First-principles data

Task: estimate the r²SCAN, at 300 K with vibrations result for cubic Fe9Co7 (space group Pm-3m, no. 221).
Answer: r2SCAN volume at room temperature including vibrational effects 11.55 Å³ per atom

Task: estimate the r²SCAN+U result for monoclinic MgTi2O2(PO4)2 (space group P21/c, no. 14).
Answer: shear modulus μ 63 GPa and E-modulus 159 GPa

Q: What does HSE06 hybrid DFT give for chalcopyrite MgSnAs2 (space group I-42d) (carriers: electrons)?
A: The minimum eigenvalue of the electron effective mass tensor at the HSE06 level is 0.10 mₑ, the HSE06 electron effective mass along the heaviest direction is 0.10 mₑ, the assured HSE06 electron DOS effective mass is 0.09 mₑ, the HSE06 Fermi surface complexity factor for electrons is 0.9, the assured N_v*K* for electrons (HSE06) is 0.9 and the smallest HSE06-calculated vertical energy difference between the electron band and the next band near the CB edge is 0.76 eV.

Task: estimate the r2SCAN meta-GGA result for cubic Nb3Sb2Te5 (space group I-43m, no. 217).
Answer: shear modulus μ 70 GPa and E-modulus 170 GPa

Task: estimate the r2SCAN meta-GGA result for orthorhombic LaAg4Ga2(131) (space group Cmmm, no. 65).
Answer: workfunction 3.99 eV

Task: estimate the r2SCAN meta-GGA result for monoclinic Mg2CdSe3 (space group Cc, no. 9).
Answer: cell volume per atom 27.0 Å³ per atom

Task: estimate the HSE06 hybrid DFT result for KNbSI4 (space group C2).
Answer: formation energy -0.92 eV atom⁻¹

Task: estimate the r2SCAN meta-GGA result for Cu2SiTe2Se (space group Cmc21).
Answer: r2SCAN-BTE phonon thermal conductivity at room temperature, maximised over all directions 5.17 W/mK

Q: What does HSE06+D3 give for LuCuS2 (space group P3m1)?
A: The formation energy is -1.58 eV atom⁻¹.

Task: estimate the r2SCAN meta-GGA result for monoclinic Li2Zn3Ti6O16(100) (space group P21, no. 4).
Answer: surface energy per unit area 0.96 J/m2

Task: estimate the r2SCAN meta-GGA result for monoclinic Pb3TiO5(100) (space group P21, no. 4).
Answer: surface energy per unit area 0.38 J/m2

Task: estimate the r²SCAN+rVV10 result for orthorhombic Co2TeSeBr2 (space group Pmm2, no. 25).
Answer: magnetic moment 0.00 μ_B/atom

Task: estimate the r²SCAN+U, Reuss's bound at 300 K result for triclinic Cu5O2(AsO4)2 (space group P-1, no. 2).
Answer: Reuss-averaged bulk modulus at room temperature from r2SCAN with a Hubbard U correction 67.4 GPa

Task: estimate the r²SCAN+U result for Cu3ZnV4O14 (space group P1).
Answer: shear modulus μ 30 GPa and E-modulus 80 GPa

Task: estimate the r²SCAN with the gap of HSE06, with independent particles result for trigonal PbSiO4 (space group P3121, no. 152).
Answer: maximum principal long-wavelength index of refraction 1.91 and oscillator energy in the single-oscillator model of refractive index dispersion 7.3 eV

Q: What does HSE06 hybrid DFT give for monoclinic CaMgB2O5 (space group P21/c, no. 14)?
A: The formation energy is -2.84 eV atom⁻¹.

Q: What does r²SCAN+rVV10 give for BaP4Te2 (space group Pnma)?
A: The theoretical density is 4.49 g/cm^3, the decomposition energy ΔE_d (compound minus competing phases) is -27 meV per atom and the cohesive energy E_c is 3.70 eV atom⁻¹.

Task: estimate the r2SCAN meta-GGA result for tetragonal Zr4FeCo (space group I422, no. 97).
Answer: ratio of the second-largest to the largest principal plasma energy 0.82, solar absorptance of a flat surface 37 %, daylight transmittance at a film thickness of 10 nm 18 %, −ε_1/ε_2 at 633 nm 0.18, R at 633 nm 62 % and absolute reflectance anisotropy between polarizations at 633 nm 3 points

Task: estimate the HSE06 hybrid DFT result for orthorhombic Y3VO6 (space group Ibca, no. 73).
Answer: theoretical smallest direct gap 2.92 eV

Task: estimate the r²SCAN+DMFT at 600 K with a fixed double counting, paramagnetic, with an assumed rate for phonons result for orthorhombic MnFe6Ga6 (space group Immm, no. 71).
Answer: dc resistivity ρ at T = 600 K (DMFT) 163 μΩ·cm and Seebeck coefficient S of the paramagnetic phase at T = 600 K from DMFT 3 μV K⁻¹

Q: What does r²SCAN, for the best-conducting or the mean polarisation give for orthorhombic TiTa3B4 (space group Pmm2, no. 25) (remark: above a zero of ε1 at 2.22 eV that is too damped to count)?
A: The lowest plasmon energy (best-conducting or mean polarization) is 22.63 eV.

Task: estimate the r²SCAN+rVV10 result for monoclinic Ho3ONSe2 (space group C2/m, no. 12).
Answer: cell volume per atom 20.0 Å³ per atom

Task: estimate the r2SCAN meta-GGA result for orthorhombic CeZr2Pb (space group Cmcm, no. 63).
Answer: bulk modulus 64 GPa

Q: What does r2SCAN meta-GGA give for monoclinic MnPdSb6 (space group C2/m, no. 12)?
A: The maximum magnetic moment on an individual atom is 3.55 μB, the saturation magnetisation μ_0M_s is 0.00 T, the magnitude of the spin polarisation of the Fermi-level density of states is 0.00 % and the FM stabilisation energy against the most favourable competing order is -101 meV per magnetic atom.